Rb2KTaO8 (I-42m) was studied in DFT-PBEsol, where its formation energy equals -1.51 eV/atom. Within Stillinger-Weber (force field), Hg3STe2 (I-4m2) is found to have a shear modulus (Hill average) of 16.18 GPa, a Young's modulus (Hill average) of 43.71 GPa, an elastic constant C11 of 70.89 GPa, an elastic constant C12 of 33.68 GPa, an elastic constant C13 of 41.24 GPa and an elastic constant C33 of 65.19 GPa. Within DFT-PBEsol, InGa2AsSb2 (I-4m2) is found to have an elastic constant C44 of 34.22 GPa, a Poisson's ratio (Hill average) of 0.278, a Vickers hardness (empirical estimate) of 4.100 GPa, a longitudinal speed of sound in a polycrystal of 3.982 km/s, a transverse speed of sound in a polycrystal of 2.208 km/s and an elastic Debye temperature of 239.8 K. Within RPBE, ScTaO4 (scandium orthotantalate) (P-4m2, #115) (remark: doubtful: it includes the strain energy of another functional's geometry) is found to have a formation energy of -2.82 eV/atom. Within GW (G0W0@PBEsol), ReO3-type tungstia ((001) in-plane biaxial strain of +3%) is found to have a calculated band gap of 0.77 eV. When unstrained WO3 (P21/c) is measured, the band gap is 2.7 eV. Within DFT-PBE, Mn2OTe (P3m1, #156) (remark: doubtful) is found to have a density of states within about 0.2 eV of the Fermi level of 0.535 states/eV per atom. Zn4S3Te (Cm) (at 4 GPa) was studied in PBE+D3(BJ) (remark: doubtful), where its hole mass (harmonic mean over directions) equals 0.341 m_e. Within DFT-PBE, InSrN (P42/mmc) is found to have a bulk modulus of 51 GPa. Within DFT-PBEsol, Y2O3 (yttrium sesquioxide) (C2/m, #12) (same cell size and shape as La2O3) is found to have a lowest optical phonon at the zone centre (negative if imaginary) of -71.93 cm⁻¹, a mean electronic relative permittivity of 4.498 and a long-wavelength refractive index (mean over directions) of 2.121. Experimentally, unstrained Y2O3 (Ia-3) has an electronic permittivity of 3.7 (square of refractive index) and a refractive index of 1.92 (average index). Within DFT-PBEsol, YAl2 (Fd-3m) (+1.5% biaxial strain in the (001) plane, other dimensions held) is found to have a density of states within about 0.2 eV of the Fermi level of 0.596 states/eV per atom, an energy relative to the unstrained cell of 5.539 meV/atom and a mean in-plane stress, positive in tension of 3.042 GPa. Mg2Sn2GeO8 (C2/m, #12) was studied in MACE-MPA-0 (machine-learned potential), where its bulk modulus equals 126 GPa. Pb2ZrSnO6 (R3m) was studied in DFT-PBE, where its volume equals 14.7 Å³/atom.